Calculated properties

compound	symmetry	functional	result
Cu6HfO8	Fm-3m, No. 225	r2SCAN+U	formation energy -1.37 eV/atom
PrPdGa2(021)	Cmcm, No. 63	r2SCAN	specific surface energy 1.20 J/m^2